When ordered Ga0.375Al0.625P0.125As0.875 (R3m) is calculated with PBEsol+D3 (remark: doubtful), the me* is 0.09 m_e.
We ran GW (G0W0@PBEsol) on ordered Sn0.5Ge0.5Se (Pmn21) (under uniaxial strain of -0.5% in the [100] direction) and found that its calculated E_gap is 0.76 eV.
We ran MS-B86bl on In2B3N3P2 (I-4m2) and found that its reflectance at 589 nm is 60.18 %, its n(193 nm) is 1.380 and its Im(ñ) at 193 nm is 1.611.
We ran r²SCAN+D4 on SbOCl (P4/nmm) (constrained to the SbOBr lattice) and found that its optical transition energy (median) is 5.951 eV.
We ran rev-vdW-DF2 on ordered SnVS0.5Se3.5 (P3m1) and found that its V/N is 21.9 Å³/atom.
When Pd5AuP (P4/mmm) is calculated with WC, the mean density of states in a window of roughly ±0.2 eV centred on EF is 0.478 states/eV per atom.
We ran PET-OMat-S (machine-learned potential) on ordered Mg0.6Zn0.4Se0.2Te0.1S0.7 (Pm) and found that its lowest ω_opt(Γ) (< 0 if imaginary) is 35.59 cm^-1.
We ran HSE on ordered Ba1.5Ca0.5Ag2SeTeF2 (I4mm) (biaxially strained by +1.6% in the (001) plane) and found that its calculated E_gap is 1.92 eV.
When C10H8Br2F2N2Pd (P-1) (external pressure of 0.5 GPa) is calculated with r²SCAN-L, the calculated E_gap is 2.39 eV.
When C6H10O3 (P32) (external pressure of 4 GPa) is calculated with DD-r²SCANH, the calculated E_gap is 8.39 eV.
When CH5NO2 (Pc) is calculated with HSE06+D3, the calculated Eg^dir is 6.755 eV.
When ordered CaSe0.25Te0.75 (Cmmm) is calculated with LDA, the ΔHf is -1.86 eV per atom.